amorphous InGaZnO₄ generated with a cooling rate of 3 K/ps, Ga atom (bonded to 5 O at 1.89 to 2.14 Å), quenched, defect-free, sample ID 1 by r²SCAN with semicore states (remark: such values missed their lab check; a learned potential made the glass) -> ⁷¹Ga NMR quadrupolar coupling parameter C_Q 10.9 MHz